Calculated properties

With r²SCAN+rVV10, we obtain for Te<sub>6</sub>ICl<sub>2</sub> (C2/m, monoclinic) a formation energy of -0.21 eV/atom.
Calculations on BiTl<sub>2</sub>CsBr<sub>6</sub> (P2<sub>1</sub>/c, monoclinic) with HSE06 yield a computed E<sub>g</sub> (direct) of 3.95 eV.
Calculations on ScHoO<sub>2</sub>Br<sub>2</sub> (Amm2, orthorhombic) with r²SCAN+rVV10 yield a formation energy of -3.17 eV/atom.
With r²SCAN, we obtain for RbCrH4 (P-62m) a formation energy of -0.17 eV/atom.
With PBE, we obtain for Re3S3I2Cl (P-1) a net magnetization of 0.00 Bohr magnetons per atom.
With r²SCAN+U+rVV10, we obtain for MnZnCl<sub>4</sub> (I-4, tetragonal) a ρ of 2.87 g/cm3 and an energy above the convex hull of competing phases of 56 meV per atom.
Calculations on Cd2InGe2N5 (C2221) with r²SCAN yield a computed bandgap energy of 0.82 eV.
With r²SCAN, we obtain for Nb<sub>2</sub>Sc<sub>2</sub>Li<sub>3</sub>C<sub>3</sub> (P-3m1, trigonal) a volume per atom of 16.4 A^3/atom.
Calculations on Fe<sub>2</sub>CuRbO<sub>4</sub> (P2<sub>1</sub>, monoclinic) with r²SCAN yield a volume per atom of 15.8 A^3/atom.
With r²SCAN+U+rVV10, we obtain for Ca2CoO2Br2 (I4/mmm) a volume per atom of 18.2 A^3/atom.
Calculations on the (1 1 0) RuY surface (Pm-3m, cubic) with r²SCAN yield an E<sub>vac</sub> − E<sub>F</sub> of 3.76 eV.
Calculations on Sc2Ni2AlSi (Pmc21) with r²SCAN yield a net magnetization of 0.00 Bohr magnetons per atom.
With r²SCAN+U+rVV10, we obtain for MnTb<sub>2</sub>SbO<sub>7</sub> (Imma, orthorhombic) a formation energy of -2.89 eV/atom.
With HSE06, we obtain for GaInZn<sub>3</sub>O<sub>6</sub> (R3m, rhombohedral) a computed bandgap energy of 2.80 eV. Experimentally, GaInZn3O6 (amorphous) has an optical gap of 2.95 eV (298 K, nominal target composition, film Zn content differs, Tauc plot).
With HSEsol, we obtain for Ba<sub>3</sub>Cs<sub>2</sub>GeCl<sub>4</sub> (I4/mmm, tetragonal) a ρ of 3.99 g/cm3 and an energy above the convex hull of competing phases of 105 meV per atom.
Calculations on BiSbS2Cl2 (Pmc21) with HSE06 yield a computed bandgap energy of 2.11 eV.